Simulation summary

* La2RuAlO6 (I4/m), +2.4% uniaxial strain along [001]: PBE magnetization M 0.10 Bohr magnetons per atom